First-principles data

HSE06 predicts that interstitial N in bixbyite In2O3 [Ia-3] (charge +2, spin 1/2, about C1 symmetry, nucleus: In with 6 O at 2.10 to 2.27 Å, 2.85 Å from the atom with the most spin) (remark: the isotropic part lacks core polarization) has an isotropic hyperfine coupling constant a_iso for ¹¹⁵In of 65.0 MHz and a ¹¹⁵In dipolar hyperfine coupling T (A∥ = A_iso + 2T) of 2.64 MHz.
HSE06 gives W on In's site next to a vacancy of Zn in InGaZnO4 [P2/m] (Ga and Zn ordered in rows, charge 0, spin 1/2, on the In site with 6 O at a mean 2.19 Å, about C1 symmetry, nucleus: In with 6 O at 2.16 to 2.21 Å, 3.48 Å from the atom with the most spin) (remark: sensitive to the k-mesh; rough, as it's sensitive to the k-mesh; the isotropic part lacks core polarization) an isotropic hyperfine coupling constant a_iso for ¹¹⁵In of 114 MHz and a ¹¹⁵In dipolar hyperfine coupling T (A∥ = A_iso + 2T) of 1.87 MHz.
DD-PBE0 on HSE06 geometries gives substitutional sodium on the indium site (Na_In) in indium(III) phosphide (charge -1, spin 1/2, about C3v symmetry, nucleus: In with 4 P at 2.55 to 2.56 Å, 6.18 Å from the atom with the most spin, mean of 3 alike) (remark: the isotropic part lacks core polarization) an isotropic hyperfine coupling constant a_iso for ¹¹⁵In of -3.57 MHz and a ¹¹⁵In dipolar hyperfine coupling T (A∥ = A_iso + 2T) of 4.08 MHz.